DFT results

breaking of the In-O bond by HCl(aq) in indium silicate modeled as the cluster In(OH)2(H2O)-OSi(OH)3, 3 additional explicit water molecules, 1 M preassociated etchant, incoming ligand binds to the metal first by ωB97M-V/C-PCM//B3LYP-D4 (remark: this method missed its lab check; includes the metal's uptake of water; the metal may hold too few waters; forms with a further bridge, which can be much lower, were left out) => ΔG(separated reactants → reactant complex) at 25 °C -97.0 kJ/mol, relative Gibbs energy of TS1 (In-Cl formation, 25 °C, separated reactants taken as zero) -80.6 kJ/mol, ΔG of the first intermediate (bond unbroken, new non-aqua ligand on the metal) vs. separated reactants at 25 °C -109.4 kJ/mol, free energy of the second transition state (2 hydrogen transfers) with respect to the isolated reactants at 25 °C -84.6 kJ/mol, G(INT2) − G(separated reactants) at 25 °C (bond intact, new non-aqua ligand on the metal) -98.7 kJ/mol, Gibbs free energy of TS3 (In-O bond cleavage) relative to the separated reactants at 25 °C -80.3 kJ/mol
reaction AlH2(EtCp)* → AlH2* + (EtCp)* on Al-terminated NiAl(100) by harmonic transition-state theory on RPBE//rev-vdW-DF2 (remark: the barrier may be far too high, as the top wasn't joined to the reactant; no saddle, as the path falls straight to the products) => log10 kb (s⁻¹ per site, unit coverages) at 300 °C 2.9, log10 of the reaction probability per incident gas molecule at 300 °C 0.0
amorphous In-Zn oxide (In:Zn = 5:1), O atom (neighbours In at 2.19 Å (which has 5 O), In at 2.21 Å (5 O), In at 2.23 Å (6 O), In at 2.34 Å (5 O)), defect-free, quenched sample 4, 1 eV broadening, energy scale calibrated to ZnO's measured peak by LAK with a full core hole on r²SCAN geometries (remark: not checked against measurements; a learned potential made the glass) => O K-edge absorption intensity at the top of peak 1 of 2 (as a cross section) 1.07 Mb, oxygen K-edge photoabsorption cross section at peak 2 of 2 0.85 Mb
amorphous In-Zn oxide (In:Zn = 1:1), In atom (bonded to 5 O; to 6 O without the defect; 2.46 Å from the defect) at an O vacancy (charge +2; the missing O was bonded to 3 In and 1 Zn; nearest metals Zn at 1.8 Å, In at 2.5 Å, In at 2.7 Å, In at 2.7 Å and Zn at 3.0 Å) by r2SCAN (remark: not checked against measurements; a learned potential made the glass; includes a lasting rearrangement of the glass; without the cell's charged background, about 0.2 eV higher per unit of positive charge; with the core hole its sign may differ) => In 1s binding energy shift in the initial-state approximation, relative to the In mean in the pristine film 0.44 eV, In 1s binding energy shift without final-state effects, relative to the same atom in the absence of the defect 0.33 eV